DFT results

tavorite lithium nickel fluorosulfate by r2SCAN+U (remark: without LO-TO splitting) → maximum zone-center phonon frequency (no LO-TO splitting) 1183 1/cm